Simulation summary

| crystal | symmetry | measured | method | remark | computed E_gap [eV] |
|---|---|---|---|---|---|
| Rb₆PtGe₂O₂S₆ | P1̄ | - | HSE06 | - | 3.22 |
| Pd6PH2 | P2221 | - | r²SCAN | - | 0.00 |
| Li6La3Bi3Te4O24 | I4132 | - | HSE06 | - | 4.72 |
| Ag₄Bi₃ | Immm | - | vdW-DF3-opt2 | - | 0.00 |
| In₄S₃ | P4₂/m | - | HSE06 | - | 0.73 |
| ZnGa₂SiN₄ | I4̄2m | - | HSE06 | - | 3.99 |
| Pa3Rh3Sb4 | Imm2 | - | HSE06 | - | 0.00 |
| MnF₂ | Pnma | MnF2 (phase not stated): band gap = 9.9 eV (polymorph uncertain) | r2SCAN+U | - | 3.92 |
| Hf₄Be₄AlGe₃ | P6̄m2 | - | PBEsol | - | 0.00 |
| Hg₂CdTe₂S | Cmc2₁ | - | HSE06 | - | 0.66 |
| K₂Na₂Sr₂Hg₂BiSbAs₂ | Pm | - | r²SCAN | - | 0.16 |
| Lu3ZrHgTl3 | R-3m | - | r²SCAN | - | 0.00 |
| Sc2Mg6N | R-3m | - | r²SCAN | - | 0.00 |
| PdAs₂ | C2/c | - | HSE06 | - | 0.78 |
| ZnFeO₂ | P4₂/mmc | - | r2SCAN+U | - | 1.46 |
| CuAu3Ga2Al2Te8 | P2/m | - | HSE06 | - | 1.27 |
| CsIn3Te4 | C2/c | - | HSEsol | - | 1.57 |
| MgHgO₂ | R3̄m | - | DD-RSH-CAM with spin-orbit coupling | - | 4.12 |
| LaInW₂O₈ | I4̄ | - | HSE06 | - | 2.37 |
| Sr₃Ca₆Sn₂GeS₁₂ | P3m1 | - | HSE06 | - | 1.45 |
| ZnGeN₂ | P4̄m2 | ZnGeN2 (Pna21): band gap = 3.4 eV (direct) | DD-RSH-CAM with spin-orbit coupling | - | 2.95 |
| Er₂W₃O₁₂ | Ia3̄d | - | PBE0 | 4f levels left out | 6.97 |
| Sr₂ReC₂ | Pnma | - | PBEsol | - | 0.00 |
| K2NaAgAl4S8 | P21/c | - | HSE06 | - | 3.87 |